Calculated properties

- CuCaF4 in #140, neutral F vacancy defect, 24 atoms per supercell: DFT-PBE maximum host-atom displacement Δr_max 0.366 Å
- In3As2Sb in #119, (100) face, d_slab = 6.6 Å: PET-OMat-S (machine-learned potential) specific surface energy 0.4 J m⁻²
- ordered Sc0.5Al0.5N in #65, biaxial ε_∥ = +1.6% in (110) ∥ {100}_cubic: DFT (LDA) calculated widest gap in the density of states around E_F 0.557 eV, calculated energy gap between occupied and unoccupied states 0.557 eV
- ZrSiC2 in P3m1, neutral Zr vacancy (site 2 of 3), 36-atom cell, from the pure elements: RPBE (remark: doubtful: it includes the strain energy of another functional's geometry) defect formation enthalpy ΔH_f 7.2 eV